DFT results

* MgBe₃Se₃S (Pm, #6): r²SCAN+rVV10 density ρ 3.61 g/cm^3, atomisation energy per atom 4.17 eV atom⁻¹
* Ni₂Rh₃ (P2₁/m, #11): DFT-r2SCAN shear elastic modulus 82 GPa, modulus of elasticity in tension 221 GPa